Calculated properties

* aqueous [TiF2(OH)2(H2O)2]⁻, octahedral, doublet: B3LYP-D4/C-PCM with 12 explicit outer waters average titanium–fluorine bond length 1.929 Å, average Ti–O distance to the hydroxo ligands 2.000 Å, mean bond length ⟨Ti–Ow⟩ 2.316 Å, number of solute–outer water hydrogen bonds with the solute as donor 5, number of solute–outer water hydrogen bonds with the solute as acceptor 8
* amorphous In-Ga-Zn-O (In:Ga:Zn = 10:1:1), In atom (neighbours O at 2.07, 2.10, 2.25, 2.25, 2.26 and 2.39 Å; nearest metal Zn at 3.14 Å), defect-free, melt-quenched sample 7: r2SCAN ΔSCF (remark: not checked against measurements; a learned potential made the glass) core-electron binding energy shift ΔCEBE of In 3d from the In mean in the defect-free film 0.13 eV
* 4H-SiC(0001), with one OH on each top Si atom, ordered monolayer of the silanetriol C2H8O3Si (O-H* + R-Si(OH)3 → O-Si(OH)2R* + H2O, R = ethyl): optB88-vdW on rev-vdW-DF2 geometries (remark: this kind of calculation missed its lab check; on the hexagonally stacked one of this polytype's two terraces; the silanes aren't cross-linked) packing density with the lowest energy per molecule among 3.49, 4.07 and 4.88 3.49 molecules/nm²
* Fe solute atom at a CSL interface of Cu(111) and Ru(0001), areal solute density 1/0.72 nm⁻², commensurate 13:12 surface cells, θ = 16.1°, ε(Ru) = -2.7%, -2.7%: RPBE (remark: the same calculation in r2SCAN missed its lab check; an idealized interface, with no sites tried inside the Ru; the conductor would break within itself first) free-surface minus interface segregation energy per solute atom (Rice-Wang, negative = embrittling), with the solute on the Ru fracture surface 0.45 eV
* α-cristobalite SiO2(101) with 4.9 single silanols per nm², band of the O-H stretch of hydrogen-bonded OH bonded to Si (one mode per cell) at the reacting site before the step Zn-O-H* + HfCl4 → Zn-O-HfCl3* + HCl (earlier: ZnMe2 binds at O-H and loses Me as CH4, then H2O replaces the grafted group's Me with OH, releasing CH4), 1.6 nm² cell: rev-vdW-DF2 (remark: not checked against measurements) infrared intensity per cell for polarization perpendicular to the surface 300 km/mol
* diamond (carbon), Co_C defect, charge state -2, 3 unpaired electrons: PBEsol (remark: its small supercell probably lowers the symmetry; from a small supercell, whose images affect the defect strongly) Co self-force constant along the softest principal axis 37.7 eV/Å², on-site IFC of Co (intermediate axis) 37.7 eV/Å², largest eigenvalue of the on-site force-constant matrix of Co 38.2 eV/Å²
* In-for-P substitution near the interface of Al2O3 with In-terminated InP(001), 4.7 Å into the InP from interface 2, the lower cation-terminated (001) face of InP against Al2O3, at a site bonded to 4 In: HSE06 (remark: one site in one model; shallow levels aren't counted; includes a wider rearrangement of the stack) equilibrium charge state with EF = E_VBM of InP 4 e, thermodynamically stable charge state at EF = E_CBM in InP -1 e
* Ru-Al compound Ru2Al3 in I4/mmm, Au solute, rich limits from the elemental reference phases or the onset of spontaneous vacancy formation, neglecting secondary compound phases: optB86b-vdW on r2SCAN geometries (remark: the same calculation in r2SCAN missed its lab check; this route is in doubt) activation energy for Ru-vacancy-mediated diffusion at equilibrium under Ru-rich conditions, referenced to the most stable site 5.40 eV, equilibrium activation energy for diffusion by the Al vacancy mechanism, relative to its most stable site (Ru-rich limit) 2.93 eV, equilibrium activation energy for diffusion by the Ru vacancy mechanism, relative to its most stable site (Al-rich limit) 3.73 eV, activation energy for Al-vacancy-mediated diffusion at equilibrium under Al-rich conditions, referenced to the most stable site 6.83 eV
* CH2CCHCCH adsorbate on Al/Cu-terminated η2-CuAl(001) slab (axes b < c < a): rev-vdW-DF2 (remark: this method missed its lab check on binding energies) harmonic Gibbs free energy of adsorption at 10 Pa and 200 °C -1.55 eV, harmonic Gibbs free energy of adsorption at 10 Pa and 300 °C -1.23 eV, harmonic Gibbs free energy of adsorption at 10 Pa and 400 °C -0.91 eV
* amorphous In-Ga-Zn-O (In:Ga:Zn = 3:2:1), O atom (neighbours Ga at 1.80 Å (which has 4 O), Ga at 1.89 Å (3 O), Zn at 1.94 Å (4 O); 3.0 Å from the defect) at an O vacancy (charge 0; the missing O was bonded to 1 In, 1 Ga and 1 Zn; nearest metals Zn at 1.5 Å, Ga at 1.7 Å, In at 2.5 Å, In at 3.1 Å and Ga at 3.4 Å): LAK ΔSCF on r2SCAN geometries (remark: not checked against measurements; a learned potential made the glass) core-electron binding energy shift ΔCEBE of O 1s from the O mean in the defect-free film 0.15 eV
* β-Si3N4(0001) with a mixed termination of 6.0 NH and 6.0 F per nm², etch step (*N)SiF3 + H2O(g) → *NH + SiF3(OH)(g) (H2O breaking the last Si-N back bond; once the site has reacted with 2 HF), lateral cell size: 1.50 nm²: r2SCAN+rVV10 Si-O distance at the transition state (a bond that the reaction forms) 1.82 Å, N-H distance at the transition state (a bond that the reaction forms) 1.25 Å, scissile O–H bond length in the transition structure 1.29 Å, scissile Si–N bond length in the transition structure 1.88 Å, lower-bound value of the transition structure's imaginary frequency 988 cm^-1
* TiC in Fm-3m, Nb on Ti's site: optB86b-vdW on r2SCAN geometries (remark: not checked against measurements) Nb impurity formation energy, referenced to bulk Nb and bulk Ti 0.26 eV
* Si(100)(2×1) with H–Si–Si–H dimers after replacement of H by I to a coverage of 0.8 × 10¹⁴ atoms/cm², recoil ejection of SiI from the surface, 1.18 nm² cell, 0 K, initial velocity along the outward normal given to the whole SiI unit, which is anchored by 3 Si-Si bonds and whose Si sits 2.29 Å below the top atom: PBEsol on r2SCAN geometries (remark: the same calculation in r2SCAN missed its lab check on differences between elements' cohesive energies) ΔE for removal of neutral SiI to infinity (all atoms frozen) 6.44 eV
* m-hafnium oxide, Nb_Hf-Si_Hf pair, total magnetic moment 1 μB for q = +2 and 0 μB for q = +1: HISS (remark: the same atoms are lower as another defect; such values missed their lab check) vertical transition energy for radiative electron capture, initial charge state +2 4.11 eV
* Al2O3 on arsenic-terminated (001) In0.5Ga0.5As, As atom (bonded to 1 Al at 2.50 Å, 1 Ga at 2.53 Å, 1 As at 2.54 Å and 1 In at 2.73 Å; 0.0 Å from the defect's centre; 1.1 Å into the In0.5Ga0.5As from the interface) at an As dangling bond (backed by one Al, one Ga and one In) (charge +1; 1.1 Å into the In0.5Ga0.5As from the interface) in a stack: HSE06 (remark: one small model of the interface; the alloy is an ordered stand-in) arsenic partial atomic charge (IAO scheme, ground state) -0.10 e
* diamond-cubic germanium, C_Ge-V_Ge pair, at the measured lattice, charge -3, spin 1/2, about Cs symmetry, nucleus: Ge with 4 Ge at 2.45 to 2.46 Å, 5.81 Å from the atom with the most spin: r2SCAN on HSE06 geometries spin density integrated over the atom's Voronoi cell 0.012 electrons
* TaN (tantalum nitride) in P-6m2, Cd diffusing by the vacancy mechanism, substitutional on the N site, paired with V_N: PBEsol on r2SCAN geometries (remark: not checked against measurements; a structure wasn't relaxed in its final electronic state; activation energies built on it missed their lab check) migration energy in the (001) plane 3.41 eV, upper-bound activation energy for migration in three dimensions 4.46 eV, peak energy of the highest impurity–vacancy exchange step, measured from the most strongly bound impurity–vacancy pair 1.47 eV
* cubic BN (F-43m) with Mg on 6.25% of the B sites (5.3×10²¹ cm⁻³), periodic array of neutral dopants, at the undoped r2SCAN lattice, no spin-orbit coupling: r2SCAN (remark: not checked against measurements) shift of the lowest VBM sublevel (doped − undoped) -0.999 eV, spectral weight carried by the lowest component of the split valence band maximum 20 %, valence band edge shift due to doping (second split component from the bottom) 0.334 eV, spectral weight of the second-lowest sublevel of the split valence band edge 74 %
* a-Ga-Zn-O (cation ratio Ga:Zn = 1:5), O atom (bonded to 3 Zn at 1.87 to 1.93 Å), defect-free, melt-quenched sample 5: HSE06 on r2SCAN geometries (remark: such values missed their lab check; a learned potential made the glass) ¹⁷O NMR quadrupolar coupling parameter C_Q 2.92 MHz
* decomposition of surface-bound MoO2I2 to surface-bound MoO2I and I on Mo(321) with 10.8 coadsorbed O atoms per nm², periodic surface cell of 1.11 square nanometres: harmonic transition-state theory on RPBE//rev-vdW-DF2 (remark: the layer rearranges into a higher form than its reference, and a lower one may exist; may be too fast, as any rise to the separated fragments isn't counted) decadic logarithm of the reactive sticking coefficient at 300 °C in the absence of blocking by the layer -0.6
* bilayer of GaSe-type Ga2SSe (Se-Ga-Ga-S from the bottom) on GaSe with its upper layer shifted 5/12 of the cell's long diagonal from AbbA AccA stacking, sites lettered from the bottom, anions in capitals, strained to a common lattice, AbbA BaaB is at 1/3: r2SCAN+rVV10 (remark: not checked against measurements) E_rel vs. AbbA BaaB stacking 7.47 meV per unit cell, van der Waals gap (distance between facing atomic planes) 3.388 Å, electrostatic potential offset between vacuum plateaus (top minus bottom) -221.9 mV
* MeCpH adsorbed on Si-terminated HfSi(210) (axes b < c < a), MeCpH: 1-methylcyclopentadiene: detailed balance with unit sticking on r2SCAN+rVV10//rev-vdW-DF2 (remark: the same calculation in rev-vdW-DF2 missed its lab check on binding energies) log10 k_des(200 °C) in s⁻¹ 4.6, log10 k_des(300 °C) in s⁻¹ 7.0, log10 k_des(400 °C) in s⁻¹ 8.6
* gas-phase dissociation La(NH2)(OiPr)2 → La(NH2)(OiPr) + OiPr: ωB97M-V//ωB97X-D3(BJ) (remark: not checked against measurements) energy required to break the bond at T = 0 K 4.82 eV
* AlH(CH3) adsorbed on Al-terminated RuAl(100) precovered with 1.9 tmm per nm², 1.07 nm² cell, tmm: trimethylenemethane: RPBE//rev-vdW-DF2 (remark: the same calculation in rev-vdW-DF2 missed its lab check on clean surfaces) formation energy using bulk aluminum and the gas-phase CH4 molecule as references 0.76 eV, E_ads − E_ads(clean surface), positive if weaker 0.22 eV
* Sb on S's site in free-standing monolayer GaS: dielectric-dependent range-separated hybrid r2SCAN most stable charge state for EF at midgap -1 e, maximum stable charge state 1 e, q_min (stable charge states) -1 e
* pristine (001) facet of C54-type TiSi2, O atom (in C6O5W; bonded to C; O-C 1.14 Å) of reacted W(CO)6 (split into C6O5W (on Si and Ti) and O (on Si and Ti)), coverage 0.64 × 10¹⁴ cm⁻²: PBEsol ΔSCF on r2SCAN+rVV10 geometries (remark: its lab check passed, but had no case like this; the thin slab distorts; the surface is metastable, as it has a lower form; other products may be lower) O 1s binding energy (referenced to the Fermi level, calibrated to one measured line) 533.26 eV
* freestanding (001)-oriented Hf0.5Zr0.5O2 thin film 6 cation layers thick, cut from the ferroelectric orthorhombic Pca2_1 phase, c as polar axis, alternating Hf and Zr planes, 1×2 cell, positive face terminated by 2 OH⁻ and negative face by 2 H⁺, 1 Ba for Hf with 1 O vacancy per cell of 53 Å², dopants in the outermost cation layer on the negative side: PBEsol on r2SCAN+rVV10 geometries (remark: the same calculation in r2SCAN+rVV10 missed its lab check; includes a rearrangement of a face with the dopants in the middle) Ba segregation energy relative to the film center, negative if favourable -2.303 eV per Ba
* reaction Rh(hfac)(CO)2* → Rh(CO)2* + hfac* on Rh(111) precovered with 7.6 H per nm², 1.57 nm² cell, hfac: hexafluoroacetylacetonate: rev-vdW-DF2 (remark: the barrier may be too high, as the path starts above the reactants' lowest state) TS Rh···O distance (bond cleavage) 2.89 Å, magnitude of the imaginary frequency at the transition state in the rigid-slab approximation 52 cm^-1, net Bader charge on the adsorbate in the activated complex -1.03 e, ΔE_ZPE‡ for the forward reaction -0.03 eV
* chlorinated α-Al2O3(0001) (5.1 nm⁻² terminal Cl, 5.1 nm⁻² bridging OH), reaction O-H* + ZrCl4 → O-ZrCl3* + HCl (first ligand exchange), computational cell spanning 1.37 nm^2: r2SCAN+rVV10 (remark: not checked against measurements) ΔE_ads of the pre-reaction complex (negative when bound) -0.40 eV, energy of the separated products relative to the separated reactants 1.31 eV, net energy change from isolated reactants to isolated products at the most favorable site examined 1.12 eV, relative energy of the adsorbed product state before desorption (separated reactants = 0) 1.56 eV
* aqueous Si-N bond scission in Si(NHSiH3)2(NH2)-NH2 (a cluster representing silicon nitride) by HF in the presence of H3O⁺, 1 M pre-complexed etchant, +3 explicit H2O, associative route: PBE0-D3(BJ)/SMD//B3LYP-D4 (remark: this method missed its lab check; the change with temperature is unreliable; rough, as its top isn't a saddle; ωB97M-V's Si-N barriers are far below those from measured etch rates) base-10 logarithm of the per-bond Eyring rate in s⁻¹ at 80 °C and a pre-associated etchant concentration of 1 mol L⁻¹ 7.4
* otherwise H-covered GaN(0001), reaction GeH4(g) + NH2* → NH(GeH3)* + H2(g) (exchange with a surface group; the two bonds swap partners) at a surface Ga atom, H on three top atoms in four, a neighbouring Ga bears H, 1.05 nm² cell: r2SCAN+rVV10 (remark: the surface rearranged as it relaxed) Ge-N bond length of the newly formed bond in the product 1.81 Å
* a-In-Zn-O (cation ratio In:Zn = 1:5), O atom (bonded to 4 Zn; 2.57 Å from the defect) at interstitial H (charge -1; as H on metal; nearest metals Zn at 1.6 Å, Zn at 1.7 Å, Zn at 2.9 Å, Zn at 3.2 Å and Zn at 3.2 Å): r2SCAN (remark: such values missed their lab check; a learned potential made the glass; usually not the lowest form at this charge; includes a lasting rearrangement of the glass) ¹⁷O NMR quadrupolar coupling parameter C_Q 2.21 MHz, EFG tensor asymmetry 0.33